Simulation summary

Calculations on Au2CdGeS4 [Pmn21] with r2SCAN yield a formation energy of -0.31 eV per atom.
With PET-OMat-S (machine-learned potential), we obtain for CdSrGeSe₄ [Ama2] a formation energy of -0.90 eV per atom.
Calculations on GaTlZnSe₂Te₂ [C2] with HSE06 (remark: doubtful: it includes the strain energy of another functional's geometry) yield a formation energy of -0.47 eV per atom.
With r²SCAN+SOC, we obtain for CsHI₂ [I4/mcm] a formation energy of -1.03 eV per atom.